DFT results

Within r2SCAN, the α-elemental boron (10-11) surface (space group R-3m) (12.0 Å thick film) is found to have a γ_surf of 2.49 J/m2.